formula  symmetry  method  calculated direct gap E$_{g}$,dir [eV]
Mg$_{2}$SnSiN$_{4}$  I$\bar{4}$, #82  PBE0@PBE  4.337